Zn$_{2}$Ca$_{3}$O$_{5}$ (space group R$\bar{3}$m) by DFT (r2SCAN) (remark: doubtful: it includes the strain energy of another functional's geometry) -> formation energy -2.49 eV/atom
Ta$_{3}$Al$_{4}$C$_{6}$ (space group R$\bar{3}$m) by PET-OMat-S (machine-learned potential) -> formation energy -0.32 eV/atom
NiPdCo$_{2}$ (space group Cmmm) by MACE-MPA-0 (machine-learned potential) -> formation energy 0.08 eV/atom
Cr$_{2}$TiSi$_{6}$ (space group C222) by DFT (PBE) -> formation energy -0.38 eV/atom
NbGe3 (space group Pm-3n) by PET-OMat-S (machine-learned potential) -> formation energy 0.06 eV/atom
In4Sb3As (space group P3m1) by PET-MAD-S 1.6 (machine-learned potential) -> formation energy -0.25 eV/atom
ReSSe (space group P6$_{3}$mc) by DFT (LDA) (remark: doubtful: it includes the strain energy of another functional's geometry) -> formation energy -0.31 eV/atom
NiFeF$_{4}$ (space group Cmmm) by DFT (PBEsol) -> formation energy -1.75 eV/atom
Sn$_{2}$AuCu$_{2}$Ag (space group I4mm) by DFT (PBEsol) -> formation energy -0.06 eV/atom
TiSnPb$_{2}$O$_{6}$ (space group P4mm) by DFT (PBEsol) -> formation energy -1.95 eV/atom
Sn2TiZrO6 (space group P4/mmm) by DFT (LDA) (remark: doubtful: it includes the strain energy of another functional's geometry) -> formation energy -2.56 eV/atom
lead(IV) sulfide (space group I4/mcm) by SCAN -> formation energy -0.39 eV/atom
copper thiophosphate (space group Pm) by DFT (r2SCAN) -> formation energy -0.26 eV/atom
half-Heusler CoZrAs by DFT (r2SCAN) -> formation energy -0.92 eV/atom
Cs6NiCdO2 (space group P-6m2) by DFT (PBEsol) (remark: doubtful: it includes the strain energy of another functional's geometry) -> formation energy -0.31 eV/atom
PbSrTi2O6 (space group P4/mmm) by LAK (remark: doubtful: it includes the strain energy of another functional's geometry) -> formation energy -3.08 eV/atom
AuInO (space group Cmme) by DFT (r2SCAN) (remark: doubtful: it includes the strain energy of another functional's geometry) -> formation energy -0.34 eV/atom
Al$_{3}$Cu$_{2}$Ir (space group P4/mmm) by SCAN (remark: doubtful: it includes the strain energy of another functional's geometry) -> formation energy -0.60 eV/atom
Al$_{8}$Co$_{2}$ZnCa (space group Cmmm) by MACE-MPA-0 (machine-learned potential) -> formation energy -0.34 eV/atom
SnMn$_{2}$CoO$_{6}$ (space group R3) by BLYP -> formation energy -1.48 eV/atom
Y2OTe2 (space group P-6m2) by MACE-MPA-0 (machine-learned potential) -> formation energy -1.90 eV/atom
Ti3Mo3C2N4 (space group P3m1) by PET-MAD-S 1.6 (machine-learned potential) -> formation energy -0.91 eV/atom
ZrWSe2Te2 (space group P2/m) by DFT (PBE) (remark: doubtful: it includes the strain energy of another functional's geometry) -> formation energy -0.51 eV/atom
HfO2 (space group Pca21) by DFT (PBE) -> formation energy -3.54 eV/atom [experiment: HfO2 (phase not stated): formation enthalpy = -3.845 eV/atom (298 K)]
ordered Hg$_{0.5}$Zn$_{0.5}$Al$_{3}$ (space group P4/mmm) by DFT (PBEsol) -> formation energy 0.07 eV/atom
RhCo (space group Imma) by DFT (PBEsol) -> formation energy 0.09 eV/atom
In$_{5}$BN$_{3}$P$_{3}$ (space group Cm) by DFT (PBEsol) -> formation energy 0.17 eV/atom
ordered ZnS$_{0.5}$Se$_{0.5}$ (space group R$\bar{3}$m) by DFT (PBEsol) (remark: doubtful: it includes the strain energy of another functional's geometry) -> formation energy -0.51 eV/atom
AlBNSb (space group Pmm2) by PET-MAD-S 1.6 (machine-learned potential) -> formation energy 0.01 eV/atom
Li2TaNbO6 (space group C2) by DFT (PBE) (remark: doubtful: it includes the strain energy of another functional's geometry) -> formation energy -2.61 eV/atom
PdCoPt$_{2}$Ge$_{2}$Si$_{2}$ (space group Pm) by DFT (PBEsol) -> formation energy -0.58 eV/atom
Hf$_{8}$C$_{3}$N$_{3}$ (space group C2/m), C2/m site ordering, fraction of unlike pairs = 33% by SevenNet-0 (machine-learned potential) -> formation energy -1.21 eV/atom